Computed values

Ag2RbAsO4 (I-42m)
functional: HSE06
calculated bandgap: 2.2 eV

silver gallium chloride AgGaCl4 (Cmcm)
functional: r2SCAN
mean atomic volume: 26 Å3/atom